1. Cd(10-11)/ZnTe(110): r2SCAN+rVV10 with HSE06 band edges (remark: this method failed a lab check: a barrier's change between two metals on one substrate) E_c − E_F at the interface 1.22 eV, E_F − E_v at the interface 0.82 eV
2. Ca3AsN(110)/trigonal La2O3(0001) junction: r2SCAN+rVV10 with HSE06 band edges barrier height for holes going from Ca3AsN to La2O3 3.20 eV, barrier height for electrons going from La2O3 to Ca3AsN -0.44 eV